orthorhombic AlGaB2N4 in Amm2, #38, -1.6% biaxial strain in the (001) plane
functional: DFT (PBEsol)
volume: 8 Å³/atom

rhombohedral Sc4ZnAs4S in R3m, #160
functional: r2SCAN meta-GGA
volume: 27 Å³/atom

cubic RuLuCsH6 in F-43m, #216
functional: r2SCAN+D3(BJ)-ATM
hole mass (harmonic mean over directions): 3.003 m_e

trigonal Cd6S4SeTe in P3m1, #156
functional: DFT (PBEsol)
bulk modulus: 55 GPa